When a freestanding (111)-oriented Hf0.5Zr0.5O2 thin film 2 cation layers thick, cut from the ferroelectric orthorhombic Pca2_1 phase (polar axis c, Hf and Zr in alternate planes, with 4 H2O taken up on each face and 1 × (H⁺ taken off on the positive face and H⁺ added on the negative face) per 45 Å² cell) is calculated with PBEsol on r2SCAN+rVV10 geometries (remark: not checked against measurements; some molecules are loosely bound and turn easily; sensitive to the arrangement of H), the electron potential energy in vacuum outside the positive polar surface minus that outside the negative one is 0.73 eV.